Zn2NCl [P3m1] by PET-OMat-S (machine-learned potential) -> formation energy -0.4 eV/atom
In2O3 [Pbcn], +1.5% biaxial strain in the (001) plane, other dimensions held by r2SCAN -> electron effective mass 0.16 m_e [expt.: unstrained In2O3 (Ia-3): electron mass = 0.3 m_e (crystalline)]